TiTa (Pmmn) / TASK / density of states within about 0.4 eV of the Fermi energy 1.200 states/eV per atom
monoclinic SnPbO2 (Pm), 1 + 1 superlattice / GLLB-SC / computed bandgap 2.94 eV
ZnSiPSb (Cc) / MS0 (remark: doubtful: it includes the strain energy of another functional's geometry) / formation energy per atom -0.09 eV per atom
CsCl-type ruthenium aluminide / PBEsol+DMFT / largest local d moment surviving at long times in the paramagnet 0.138 μ_B / maximum instantaneous local moment of a d shell 1.409 μ_B / quasiparticle mass renormalization 1.206